| Formula | Symmetry | Functional | Result |
|---|---|---|---|
| corundum-type Ir2O3 | - | HSE | calculated direct gap E_g^dir 2.80 eV; ρ 13.24 g/cm3; decomposition energy ΔE_d (compound minus competing phases) 262 meV per atom |
| cubic Ta2ReZn intermetallic | No. 225 | GGA-PBEsol | formation energy from the elements 0.02 eV atom⁻¹ |
| monoclinic Ba20Ca20Mg18Al3P39 | No. 8 | LAK | calculated band gap with SOC 0.25 eV |
| rhombohedral CaMgTeSe | No. 160 | r2SCAN+rVV10 | shallow-donor binding energy in the hydrogenic effective-mass approximation 36.0 meV; effective Bohr radius of a hydrogenic donor 13.9 angstrom; ε_static (point-charge screening) 14.4 |